Simulation summary

Ni-Al compound Ni3Al4 (space group C2/m), uniaxially strained by +0.5% along [010] | DFT (LDA) | volume 13.5 Å3/atom
titanium tin tantalum sulfide (TiSnTaS6) (space group P3m1) | LDA (VWN) | mean density of states in a window of roughly ±0.2 eV centred on EF 0.288 states/eV per atom